Calculated properties

formula; symmetry; theory; Ti-projected spin moment magnitude from a calculation with spin-orbit coupling [μ_B]; W-projected spin moment magnitude from a calculation with spin-orbit coupling [μ_B]; Cr-projected spin moment magnitude from a calculation with spin-orbit coupling [μ_B]; net spin magnetic moment including spin–orbit interaction [μB per formula unit]
orthorhombic Cr₆W₅Ti; Immm, no. 71; r2SCAN meta-GGA; 0.21; 0.22; 0.53; 1.48